With r2SCAN+rVV10, we obtain for C₆H₉BrINO (space group P2₁/c, No. 14) an average QTAIM atomic volume of C of 10.6 Å3, an average QTAIM atomic volume of H of 4.5 Å3, an average QTAIM atomic volume of O of 20.4 Å3, an average QTAIM atomic volume of N of 13.2 Å3, an average QTAIM atomic volume of I of 46.4 Å3 and an average QTAIM atomic volume of Br of 40.7 Å3. With r2SCAN+U, we obtain for Ag₂CuRhO₄ (space group P2/m, No. 10) an average QTAIM atomic volume of Ag of 18.7 Å3, an average QTAIM atomic volume of Cu of 9.3 Å3, an average QTAIM atomic volume of Rh of 10.7 Å3 and an average QTAIM atomic volume of O of 10.8 Å3. With r2SCAN+rVV10, we obtain for K2HgSiS4 (space group C2) an average QTAIM atomic volume of K of 20.8 Å3, an average QTAIM atomic volume of Hg of 25.2 Å3, an average QTAIM atomic volume of Si of 6.0 Å3 and an average QTAIM atomic volume of S of 32.1 Å3. With r2SCAN+rVV10, we obtain for LiCaPaS₄ (space group Imma, No. 74) an average QTAIM atomic volume of Li of 4.3 Å3, an average QTAIM atomic volume of Ca of 13.1 Å3, an average QTAIM atomic volume of Pa of 18.8 Å3 and an average QTAIM atomic volume of S of 34.9 Å3.